Compound	Symmetry	Case	Functional	Substitution energy [eV]
BaCaSb4	Pm	Bi substituting for Sb (site 4 of 4), 1 in 16	PBE	0.10
CrSiTe₃	R3̄, No. 148	substitutional aluminum impurity at the silicon site, 1 in 6	SevenNet-l3i5+D3(BJ) (machine-learned potential)	-0.30